Calculated properties

compound  symmetry  functional  result
SnSbSe3  R3m  r2SCAN+rVV10  states at Fermi level with spin-orbit coupling 0.57 per eV per atom
Ta5MnRu4  P4/mmm  r²SCAN  states at Fermi level with spin-orbit coupling 0.78 per eV per atom; cohesive energy with spin-orbit coupling 6.84 eV/atom